Calculated properties

When an Al vacancy near the interface of a Si3N4 layer on the polar faces of Al0.25Ga0.75N (interface 2: N-polar Al0.25Ga0.75N(000-1) against Si3N4, site 3.9 Å into Al0.25Ga0.75N with 4 N neighbours) is calculated with HISS (remark: one site in one model; a nearby site is lower; a lower state of another sort isn't counted; the defect moves or rebonds away from this site; not converged with the cell's size; the same calculation in HSE06 missed its lab check), the transition level above valence band of Al0.25Ga0.75N (-2/-3) is 2.92 eV.
We ran hybrid DFT (HSE06) on an O interstitial defect near the Al2O3–Al0.25Ga0.75N(0001) interface (4.8 Å into the Al0.25Ga0.75N from interface 1, the Ga face, (0001), of Al0.25Ga0.75N against Al2O3, bonded to 2 Al + 2 Ga at charge +2, bonded to 3 Al at charge -2) (remark: one site in one model; a metastable level; includes a wider rearrangement of the stack; the defect moves or rebonds away from this site; this method missed its lab check) and found that its transition level above valence band of Al0.25Ga0.75N (-1/-2) is 2.57 eV, its transition level below conduction band of Al0.25Ga0.75N (-1/-2) is 1.14 eV, its transition level above valence band of amorphous Al2O3 (-1/-2) is 2.78 eV and its transition level below conduction band of amorphous Al2O3 (-1/-2) is 2.65 eV.
When an Al vacancy near the interface of a SiO2 layer on the polar faces of Al0.25Ga0.75N (interface 2: N-polar Al0.25Ga0.75N(000-1) against SiO2, site 1.4 Å into Al0.25Ga0.75N with 4 N neighbours) is calculated with TASK (remark: one site in one model; one charge is only metastable; the defect moves or rebonds away from this site; includes a wider rearrangement of the stack; not converged with the cell's size; the same calculation in HSE06 missed its lab check), the transition level above valence band of Al0.25Ga0.75N (+3/+2) is -0.03 eV.